First-principles data

Within WC, Ni2PtFe9 [P4/mmm, tetragonal] is found to have a near-Fermi-level density of states (DOS, window half-width ≈ 0.4 eV) of 1.072 states/eV per atom, a spin polarization near the Fermi level of -38.84 % and a largest single-site spin moment (m_max) of 2.641 μ_B. Within DFT-PBE, CoCuNb2 [P4/mmm, tetragonal] (-3% uniaxial deformation along [110]) is found to have a near-Fermi-level density of states (DOS, window half-width ≈ 0.4 eV) of 0.955 states/eV per atom, a largest single-site spin moment (m_max) of 0.659 μ_B, a strain energy E_s of 1.445 meV/atom and a uniaxial normal stress (compression negative) of -1.067 GPa. Within DFT-PBEsol, MnP-type FeP [Pnma] is found to have a near-Fermi-level density of states (DOS, window half-width ≈ 0.4 eV) of 0.444 states/eV per atom and a largest single-site spin moment (m_max) of 0.618 μ_B. When it is measured, the ordered moment is 0.46 μB (for Fe, 4.2 K, Fe I site). Within DFT (r2SCAN), Si3CGe2 [Cm, monoclinic] is found to have a near-Fermi-level density of states (DOS, window half-width ≈ 0.4 eV) of 0.090 states/eV per atom. MoReO6 [P4212, tetragonal] was studied in DFT-PBE, where its near-Fermi-level density of states (DOS, window half-width ≈ 0.4 eV) equals 0.152 states/eV per atom. Within DFT-PBE, IrRu2HfO8 [C2/m, monoclinic] (-1.2% uniaxial deformation along [100]) is found to have a near-Fermi-level density of states (DOS, window half-width ≈ 0.4 eV) of 0.643 states/eV per atom, a strain energy E_s of 0.585 meV/atom and a uniaxial normal stress (compression negative) of -1.277 GPa. Sn4Cu3Au [Pmma, orthorhombic] was studied in DFT-PBEsol, where its near-Fermi-level density of states (DOS, window half-width ≈ 0.4 eV) equals 0.337 states/eV per atom. C5Si7 [P3m1, trigonal] (6 GPa) was studied in r2SCAN+D3(BJ) (remark: doubtful: the k-mesh, or the interpolation on it, may be too coarse), where its near-Fermi-level density of states (DOS, window half-width ≈ 0.4 eV) equals 0.196 states/eV per atom.